DFT results

[GGA-PBEsol] LiSn2 in P4/mmm, tetragonal: atomic volume = 22.4 Å3/atom
[r2SCAN+rVV10] GeTeS in I212121, orthorhombic: atomic volume = 29.2 Å3/atom
[r2SCAN+rVV10] Ba3SiO in Pnma: atomic volume = 30.4 Å3/atom
[r²SCAN] Ba2PbWO6 in R-3, rhombohedral: hole effective mass in the heaviest direction = 0.60 m0, energy separation between the highest and second-highest valence bands at the VBM k-point = 1.62 eV, minimum CB to CB+1 separation ΔE_min around the CBM = 0.32 eV, minimum VB1–VB2 splitting over states near the VBM = 1.20 eV